Calculated properties

* C interstitial near the Si(001) interface with Si4O5N2, 0.7 Å into the Si from interface 2, bonded to 1 H + 3 Si at charge +2, bonded to 3 Si at charge -2: HISS (remark: one site in one model; shallow levels aren't counted; the defect moves or rebonds away from this site) stable charge with the Fermi level at the VBM of Si 2 e, stable charge with the Fermi level at the CBM of Si 0.00 e
* interstitial H near the interface of HfO2/SiO2 on Si(001), 1.4 Å into the amorphous SiO2 from interface 1, the upper (001) face of Si against SiO2, bonded to 2 Si at charge +1, bonded to 1 Si at charge -1: r²SCAN (remark: one site in one model; shallow levels aren't counted; its rebonding leaves an atom further out short of a bond; its depth differs with its charge) stable charge with the Fermi level at the VBM of Si 1 e, stable charge with the Fermi level at the CBM of Si -1 e
* Al_Si point defect near the SiO2/Si(001) interface, 3.6 angstroms inside the silicon from interface 1: HISS (remark: one site in one model; shallow levels aren't counted) stable charge with the Fermi level at the VBM of Si 0.00 e, stable charge with the Fermi level at the CBM of Si -1 e
* N vacancy with added H and F near the interface of Si3N4 on Si(001), 0.1 angstroms inside the silicon from interface 1: r²SCAN (remark: one site in one model; shallow levels aren't counted) stable charge with the Fermi level at the VBM of Si 1 e, stable charge with the Fermi level at the CBM of Si 0.00 e
* boron substituting for silicon with added hydrogen close to the interface between HfO2 and Si(001), 0.0 Å into the amorphous HfO2 from interface 1, the upper (001) face of silicon against HfO2: HSE (remark: one site in one model; shallow levels aren't counted; the passivant doesn't stay bonded at the defect; includes a wider rearrangement of the stack) stable charge with the Fermi level at the VBM of Si 2 e, stable charge with the Fermi level at the CBM of Si 0.00 e